DFT results

O vacancy with added N near the amorphous Al₂O₃/amorphous InGaZnO₄ interface, 1.5 Å deep in a-InGaZnO₄, measured from interface 1 / HSE06 hybrid DFT (remark: one site in one model; this method missed its lab check) / one third of the trace of the 14N hyperfine tensor A, atom with the most spin, charge state 0 29.0 MHz
V_O+NH near the interface of amorphous HfO₂ on amorphous In₂O₃, 2.0 Å deep in a-HfO₂, measured from interface 1 / HSE06 hybrid DFT (remark: one site in one model; the passivant doesn't stay bonded at the defect; this method missed its lab check) / one third of the trace of the 14N hyperfine tensor A, atom with the most spin, charge state +3 21.4 MHz
N on O's site with added F near the interface of amorphous SiO₂ on amorphous InGaZnO₄ (model 2), 1.5 Å deep in a-InGaZnO₄, measured from interface 1 / HSE06 hybrid DFT (remark: one site in one model; this method missed its lab check) / one third of the trace of the 14N hyperfine tensor A, atom with the most spin, charge state +1 22.6 MHz
defect complex of N_O and H near the interface of amorphous HfO₂ on amorphous InGaZn₄O₇, 0.5 Å deep in a-InGaZn₄O₇, measured from interface 1 / HSE06 hybrid DFT (remark: one site in one model; the passivant doesn't stay bonded at the defect; its depth differs with its charge; this method missed its lab check) / one third of the trace of the 14N hyperfine tensor A, atom with the most spin, charge state +1 27.3 MHz
O vacancy–N complex near the amorphous Al₂O₃/bixbyite In₂O₃(001) interface, 5.2 Å deep in a-Al₂O₃, measured from interface 1 / HSE06 hybrid DFT (remark: one site in one model; this method missed its lab check) / one third of the trace of the 14N hyperfine tensor A, atom with the most spin, charge state +3 30.0 MHz
N vacancy in the near-interface region of Si₃N₄ on polar-face Al₀.₂₅Ga₀.₇₅N, N-face (000-1) Al₀.₂₅Ga₀.₇₅N/a-Si₃N₄ interface 2, site 1.8 Å into the Si₃N₄, bonded to 3 Si / HSE06 hybrid DFT (remark: one site in one model; the carrier is trapped on other atoms nearby; this method missed its lab check) / one third of the trace of the 14N hyperfine tensor A, atom with the most spin, charge state 0 25.9 MHz